Computed values

Within HSE06 hybrid DFT, Pd3Pt (Cmmm) is found to have an incompressibility of 202 GPa. Zn2MgCaSe4 (Pm) was studied in HSE06 hybrid DFT, where its cell volume per atom equals 27 Å³/atom. Ca3Li4In2 (C2/m) was studied in r2SCAN meta-GGA, where its E_form equals -0.3 eV atom⁻¹. Within optB88-vdW, NbV2Si6 (C222) is found to have a N(E) within ~0.2 eV of E_F of 0.499 states/eV per atom. PtHf8 (I4/mmm) was studied in DFT (PBEsol), where its cell volume per atom equals 20 Å³/atom. Within DFT (PBEsol), InScS2 (P63/mmc) (under biaxial strain of +1% in the (10-10) plane) is found to have an orientationally averaged effective hole mass (harmonic average) of 0.261 m_0, an energy relative to the unstrained structure of 1.338 meV/atom and a mean biaxial stress (tension positive) of 1.158 GPa. Within DFT (PBEsol), RaMgBiH (P3m1) is found to have a Debye temperature from elastic constants of 195.9 K. Within r2SCAN+D3(BJ), C4H6Te4 (P21/c) is found to have a N(E) within ~0.4 eV of E_F of 0.113 states/eV per atom and a Hill-averaged Poisson ratio of 0.276.